First-principles data

Compound & System & Theory & Remark & Result \\
\hline
bare GaAs(110) & reaction AlMe3 → AlMe2* + Me* (dissociative adsorption), 1.35 nm² cell & ωB97M-V//r²SCAN+rVV10 & r2SCAN+rVV10 missed its lab check on barriers & activation barrier from the adsorbed state 0.20 eV; saddle-point energy relative to the separated reactants -1.03 eV; backward reaction barrier 0.38 eV \\
Si$_{0.5}$Ge$_{0.5}$(100)(2×1) with two Cl per dimer (one on each atom) & etch step (*Ge)GeCl3 + *Si-Cl → *Ge-*Si + GeCl4(g), where the two that stay were already bonded before the step (GeCl4 leaving, with a neighbour's Cl; once the site has reacted with 2 HCl), Ge site with initial bond lengths Ge–Cl 2.15, 2.15, 2.16 Å and Ge–Ge 2.49 Å, 2.49 Å bond cleaved, 1.22 nm² cell & rev-vdW-DF2//r²SCAN+rVV10 & r2SCAN+rVV10 missed its lab check on barriers; includes the strain of a crowded layer; one random arrangement of the alloy & E$_{a}$ 1.28 eV \\
α-cristobalite SiO$_{2}$ cut along the (101) plane and hydroxylated to 4.9 Q³ Si–OH groups per nm² & etch step (*O)3Si(NH2) + H2O(g) → (*O)2Si(NH2)(OH) + *OH (H2O breaking the Si-O back bond), supercell cross-section 1.63 nm² & HSE06-D3(BJ)//r²SCAN+rVV10 with a ωB97M-V cluster correction & r2SCAN+rVV10 missed its lab check on barriers & energy barrier from the adsorbed reactants to the transition state 1.77 eV \\
hydroxylated monoclinic ZrO2(-111), with 4.5 bridging OH per nm² & reaction O-H* + ZrBr4 → O-ZrBr3* + HBr (first ligand exchange), 1.33 nm² cell & ωB97M-V//r²SCAN+rVV10 & r2SCAN+rVV10 missed its lab check on barriers & activation barrier from the adsorbed state 0.91 eV; saddle-point energy relative to the separated reactants -2.51 eV; reverse activation barrier with an intermediate as starting state 1.13 eV; E$_{a}$,overall incl. desorption (largest energy increase from any state to a later one) 1.42 eV \\
unpassivated Cu(111) surface & reaction NMe2* + H* → HNMe2 (ligand's removal by adsorbed hydrogen; following HNMe2 → NMe2* + H*), periodic surface cell, 0.88 nm² & RPBE//r²SCAN+rVV10 & not checked against measurements & E$_{a}$ (relative to the path's starting point) 0.76 eV; E$_{a}$,rev (from adsorbed products) 1.73 eV \\
hydroxylated anatase TiO2(001), with 4.7 terminal OH per nm² & reaction OH* + H2O2 → OOH* + H2O (surface group's replacement), 1.28 nm² cell & r²SCAN+rVV10 & not checked against measurements; a higher saddle may lie on the way & activation barrier from the adsorbed state 0.57 eV; saddle-point energy relative to the separated reactants -0.32 eV; E$_{a}$,rev (from adsorbed products) 0.46 eV; E$_{a}$,overall incl. desorption (largest energy increase from any state to a later one) 0.83 eV \\
β-Si3N4(0001) with 6.0 NH2 and 6.0 NH per nm² & etch step (*N)2(*NH)SiBr + HF(g) + H2O(g) → (*N)2(*NH)SiF + HBr(g) + H2O(g) (HF replacing Br, with H2O as the proton's relay), 1.50 nm² cell & r²SCAN+rVV10 & this method missed its lab check on barriers; a higher saddle may lie on the way; a proton is already shared or passed in the adsorbed state; the saddle covers only part of the step & energy barrier from the adsorbed reactants to the transition state 1.75 eV \\
InP (111)A (clean, 2x2 reconstruction) & reaction Si2H6(g) → SiH3* + SiH3* (dissociative adsorption; SiH3 goes to the In atom and SiH3 to the P atom) at two bonded surface atoms (bare In and bare P), periodic surface cell, 1.80 nm² & HSE06-D3(BJ)//r²SCAN+rVV10 & r2SCAN+rVV10 missed its lab check on barriers & activation barrier from the adsorbed state 1.31 eV; saddle-point energy relative to the separated reactants 0.74 eV; backward reaction barrier 1.49 eV; overall activation energy, largest rise from any state to a later one 1.31 eV \\